{"compound": "beta-Si3N4", "space_group": "P63/m", "system": "Bi on Si's site, charge +1", "method": "r²SCAN", "N Bader charge (mean of 3 atoms, 3.3 Å from defect centre) [e]": -2.30, "Bader effective charge of an individual Si atom at a distance of 3.8 Å from the defect center [e]": 3.08}